DFT results

formula  case  method  remark  energy to move a solute from a substitutional site in bulk RuAl to the RuAl fracture surface (negative if bound) [eV]
Co substituting for Al at the coincidence interface of RuAl(110) with Ta-terminated WC-type TaN(0001)  one solute atom per 1.51 nm², matched at 6:10 surface cells, rotated by 24.7°, TaN strained by 1.6% and -0.5%  r2SCAN meta-GGA  not checked against measurements; an idealized interface, with no sites tried inside the TaN; its electronic state is unsure; the host has moments that may be an artifact; the conductor would break within itself first  -0.06